Pb2CdSeTe2 (P3m1), (11-20) surface, 8.7 Å film by HSE06 → ionization potential 5.21 eV
ordered PbSnS1.5Se0.5 (R-3m, #166), (10-10) surface, slab thickness = 3.6 Å by r2SCAN → ionization potential 4.55 eV
MoSTe (Imm2, #44), two-dimensional structure, 2 monolayers by optB88-vdW → ionization potential 5.06 eV
Pb2AuI7 (P-1, #2), (100) surface, slab thickness = 8.6 Å by PBEsol+D3(BJ) → ionization potential 5.71 eV